Computed values

formula	system	functional	remark	net Ir growth per cycle (300 °C) [atoms/nm²]
thermally driven ALD of Ir on Ir(211) with iridium 2,4-pentanedionate, Ir(C5H7O2)3, followed by N<sub>2</sub>H<sub>4</sub>	doses: 10 Pa for 2 s then 100 Pa for 10 s, with 5 s purges, acac: acetylacetonate	a mean-field microkinetic model on rev-vdW-DF2 (worse than guessing on published processes)	this model missed its lab check; every site acts as a step edge in the model; the model has no sink for the precursor's carbon, so any that stays limits growth; self-limited growth, with solid C favoured	0.27